r²SCAN+rVV10 run on La2TeI2 (No. 166) finished: magnetization M = 0.0 Bohr magnetons per atom
r2SCAN run on lead thiocyanate (Pb(SCN)2) (No. 15) finished: magnetization M = 0.0 Bohr magnetons per atom
r2SCAN run on GaHfF7 (C2/m) finished: magnetization M = 0.0 Bohr magnetons per atom
r2SCAN run on SrCaP2O7 (No. 5) finished: magnetization M = 0.0 Bohr magnetons per atom
r2SCAN run on Cs2Cd2W3O12 (No. 143) finished: magnetization M = 0.0 Bohr magnetons per atom
PBEsol run on Ra2CuAsF2 (No. 160) finished: magnetization M = 0.0 Bohr magnetons per atom
r2SCAN run on KNa2NbO4 (I-42m) finished: magnetization M = 0.0 Bohr magnetons per atom
optB86b-vdW run on Ba2BrF2 (No. 99) finished: magnetization M = 0.2 Bohr magnetons per atom
r2SCAN run on rubidium tetrafluoroaluminate (RbAlF4) (No. 46) finished: magnetization M = 0.0 Bohr magnetons per atom
r2SCAN run on Zr6PdPb2 (No. 189) finished: magnetization M = 0.0 Bohr magnetons per atom
r2SCAN run on BaTaO2N (Cc) finished: magnetization M = 0.0 Bohr magnetons per atom
r2SCAN run on YInSn2 (No. 123) finished: magnetization M = 0.0 Bohr magnetons per atom
r2SCAN run on CaPdCu2Zn2 (No. 38) finished: magnetization M = 0.0 Bohr magnetons per atom
HSE06 run on sodium aurate (NaAuO2) (No. 12) finished: magnetization M = 0.0 Bohr magnetons per atom
r2SCAN run on CsCaLu(CN2)F4 (No. 62) finished: magnetization M = 0.0 Bohr magnetons per atom
r2SCAN run on HfZr3Fe8 (R3m) finished: magnetization M = 1.2 Bohr magnetons per atom